r²SCAN gives W2CoB2 (Immm) an EFG Vzz (W) of 4.01 ×10²¹ V/m², an asymmetry parameter of the electric field gradient at W of 0.66, an EFG Vzz (Co) of 4.12 ×10²¹ V/m², an asymmetry parameter of the electric field gradient at Co of 0.48, a Co NQCC (absolute value) of 41.8 MHz and a highest zero-field quadrupole resonance frequency of the Co nuclei of 8.75 MHz.

r²SCAN+rVV10 gives BaLaAuTeSe2 (Cmcm) an EFG Vzz (Ba) of -4.03 ×10²¹ V/m², an asymmetry parameter of the electric field gradient at Ba of 0.20, a Ba NQCC (absolute value) of 23.0 MHz, a highest zero-field quadrupole resonance frequency of the Ba nuclei of 11.6 MHz, an EFG Vzz (La) of 3.68 ×10²¹ V/m² and an asymmetry parameter of the electric field gradient at La of 0.59.

r²SCAN predicts that YScRu (I4mm) has an EFG Vzz (Ru) of 6.44 ×10²¹ V/m², an asymmetry parameter of the electric field gradient at Ru of 0.00, a Ru NQCC (absolute value) of 71.6 MHz and a highest zero-field quadrupole resonance frequency of the Ru nuclei of 21.5 MHz.

r²SCAN predicts that Fe3Al2Si (P-3m1) has an EFG Vzz (Al) of 0.27 ×10²¹ V/m², an asymmetry parameter of the electric field gradient at Al of 0.27, an Al NQCC (absolute value) of 0.963 MHz, a highest zero-field quadrupole resonance frequency of the Al nuclei of 0.285 MHz, an EFG Vzz (Si) of 1.33 ×10²¹ V/m² and an asymmetry parameter of the electric field gradient at Si of 0.62.

r²SCAN+rVV10 predicts that K2Na2ThSe4 (C2/m) has an EFG Vzz (K) of 2.27 ×10²¹ V/m², an asymmetry parameter of the electric field gradient at K of 0.28, a K NQCC (absolute value) of 3.30 MHz, a highest zero-field quadrupole resonance frequency of the K nuclei of 1.67 MHz, an EFG Vzz (Na) of -0.68 ×10²¹ V/m² and an asymmetry parameter of the electric field gradient at Na of 0.90.

r²SCAN+U gives CaFePuO6 (P-31c) an EFG Vzz (Ca) of -0.72 ×10²¹ V/m², an asymmetry parameter of the electric field gradient at Ca of 0.00, a Ca NQCC (absolute value) of 0.714 MHz, a highest zero-field quadrupole resonance frequency of the Ca nuclei of 0.153 MHz, an EFG Vzz (Fe) of 2.16 ×10²¹ V/m² and an asymmetry parameter of the electric field gradient at Fe of 0.00.

r²SCAN predicts that AgAl2OCl5 (Pbca) has an EFG Vzz (Ag) of 2.92 ×10²¹ V/m², an asymmetry parameter of the electric field gradient at Ag of 0.64, an EFG Vzz (O) of -5.04 ×10²¹ V/m², an asymmetry parameter of the electric field gradient at O of 0.08, an O NQCC (absolute value) of 3.12 MHz and a highest zero-field quadrupole resonance frequency of the O nuclei of 0.935 MHz.

r²SCAN gives Y3Co2Cu (P4/mmm) an EFG Vzz (Co) of 0.67 ×10²¹ V/m², an asymmetry parameter of the electric field gradient at Co of 0.00, a Co NQCC (absolute value) of 6.85 MHz, a highest zero-field quadrupole resonance frequency of the Co nuclei of 1.47 MHz, an EFG Vzz (Cu) of -2.55 ×10²¹ V/m² and an asymmetry parameter of the electric field gradient at Cu of 0.00.

r²SCAN gives YTaFe (P4/nmm) an EFG Vzz (Y) of 2.66 ×10²¹ V/m², an asymmetry parameter of the electric field gradient at Y of 0.00, an EFG Vzz (Ta) of 22.6 ×10²¹ V/m², an asymmetry parameter of the electric field gradient at Ta of 0.00, a Ta NQCC (absolute value) of 1732 MHz and a highest zero-field quadrupole resonance frequency of the Ta nuclei of 371 MHz.

r²SCAN gives TiV2C2 (R-3m) an EFG Vzz (Ti) of 0.09 ×10²¹ V/m², an asymmetry parameter of the electric field gradient at Ti of 0.00, a Ti NQCC (absolute value) of 0.548 MHz, a highest zero-field quadrupole resonance frequency of the Ti nuclei of 0.117 MHz, an EFG Vzz (V) of -1.38 ×10²¹ V/m² and an asymmetry parameter of the electric field gradient at V of 0.00.

r²SCAN gives NaSi6 (Cmcm) an EFG Vzz (Na) of -0.05 ×10²¹ V/m², an asymmetry parameter of the electric field gradient at Na of 0.42, a Na NQCC (absolute value) of 0.133 MHz and a highest zero-field quadrupole resonance frequency of the Na nuclei of 0.069 MHz.

r²SCAN gives Y2Ag2Si3 (Cmcm) an EFG Vzz (Ag) of -3.10 ×10²¹ V/m² and an asymmetry parameter of the electric field gradient at Ag of 0.37.

r²SCAN gives CaRhZn2Ga (Imm2) an EFG Vzz (Ca) of 0.43 ×10²¹ V/m², an asymmetry parameter of the electric field gradient at Ca of 0.36, a Ca NQCC (absolute value) of 0.420 MHz, a highest zero-field quadrupole resonance frequency of the Ca nuclei of 0.089 MHz, an EFG Vzz (Rh) of 5.47 ×10²¹ V/m² and an asymmetry parameter of the electric field gradient at Rh of 0.98.

r²SCAN predicts that YRhO3 (Cmcm) has an EFG Vzz (Y) of -4.12 ×10²¹ V/m², an asymmetry parameter of the electric field gradient at Y of 0.72, an EFG Vzz (Rh) of -10.9 ×10²¹ V/m² and an asymmetry parameter of the electric field gradient at Rh of 0.58.

r²SCAN+rVV10 gives Tl3U2VSe6 (C2/m) an EFG Vzz (V) of -1.41 ×10²¹ V/m², an asymmetry parameter of the electric field gradient at V of 0.68, a V NQCC (absolute value) of 1.78 MHz and a highest zero-field quadrupole resonance frequency of the V nuclei of 0.363 MHz.

r²SCAN gives BaCrTeO6 (C2) an EFG Vzz (Ba) of -11.2 ×10²¹ V/m², an asymmetry parameter of the electric field gradient at Ba of 0.21, a Ba NQCC (absolute value) of 64.1 MHz, a highest zero-field quadrupole resonance frequency of the Ba nuclei of 32.3 MHz, an EFG Vzz (Cr) of -7.78 ×10²¹ V/m² and an asymmetry parameter of the electric field gradient at Cr of 0.05.